DFT results

Within r²SCAN, GaSb (001) contacted by Ti5Si3 is found to have an areal energy density of the interface of 1.02 J/m^2.